DFT results

crystal	symmetry	system	method	result
TeSe	P1, no. 1	-	rev-vdW-DF2	net moment 0.0 μB per atom
Sr₂MgGe₃	Pnma, no. 62	-	r2SCAN meta-GGA	shear modulus 18 GPa; Young's modulus 47 GPa
Zr₄Pt₂N	Fd3̄m, no. 227	(211) slab	r2SCAN+rVV10	surface energy 2.4 J/m²
K₂SrP₄O₁₂	I4̄, no. 82	-	PBE0	net moment 0.0 μB per atom